Simulation summary

Compound, System, Functional, Remark, Result
NBN* → BN* + N* on Ru(10-15), -, harmonic transition-state theory on rev-vdW-DF2, "this method missed its lab check on barriers; the barrier may be too low, as DFT didn't follow the whole path", "log10(kf/s⁻¹) at 200 °C 1.1; log10(kf/s⁻¹) at 300 °C 3.1; log10(kf/s⁻¹) at 400 °C 4.6; common logarithm of the rate constant of the back reaction in s⁻¹ per site, at 300 °C and unit coverages -2.3"
elementary step Zn(C2H5)2* → Zn(C2H5)* + C2H5* on Mo(110) at an F precoverage of 10.7 nm⁻², cell cross-section 1.12 nm^2, harmonic transition-state theory on RPBE//rev-vdW-DF2, "the layer rearranges into a higher form than its reference, and a lower one may exist; an adsorbed state may be short-lived; the layer has a lower arrangement that the search missed; no saddle, as the path falls straight to the products; may be too fast, as any rise to the separated fragments isn't counted", log10(kf/s⁻¹) at 200 °C 10.2; log10(kf/s⁻¹) at 300 °C 10.6; log10(kf/s⁻¹) at 400 °C 10.9